[r²SCAN+rVV10] HfZr2Bi3 (space group Cmcm, #63): mean Bader basin volume V_Bader of Hf = 19.4 Å³, mean Bader basin volume V_Bader of Zr = 17.6 Å³, mean Bader basin volume V_Bader of Bi = 31.3 Å³
[r²SCAN+rVV10 shifted to the HSE06 gap] GeP2 (space group Pbam): zero-frequency electronic refractive index = 3.23, electronic dielectric constant = 10.5, RI at 589 nm = 3.66, Δn(λ → ∞) = 0.065, birefringence value (Δn) at λ = 589 nm = 0.063, direct-transition absorption onset at α = 1 × 10⁴ cm⁻¹ = 1.85 eV